{"formula": "H interstitial at Si3N4/polar Al0.25Ga0.75N interfaces", "case": "in Si3N4 (amorphous), d = 0.1 Å from interface 2 with Al0.25Ga0.75N(000-1), N face, bonded to 1 N and to 1 Si in charge states +1 and -1, respectively", "xc": "HISS", "remark": "one site in one model; one charge is only metastable; the H stays a proton, with its electrons on the stack's own atoms; the same calculation in HSE06 missed its lab check", "thermodynamic charge transition level ε(+1/0) referenced to the Al0.25Ga0.75N valence band maximum [eV]": 5.58}
{"formula": "(V_O + N) near the interface of polar-oriented Al0.25Ga0.75N with overlying SiO2", "case": "d = 1.0 Å into a-SiO2 from the metal-polar (0001) Al0.25Ga0.75N interface (#1)", "xc": "HSE06", "remark": "one site in one model; one charge is only metastable; this method missed its lab check", "thermodynamic charge transition level ε(+3/+2) referenced to the Al0.25Ga0.75N valence band maximum [eV]": -0.18}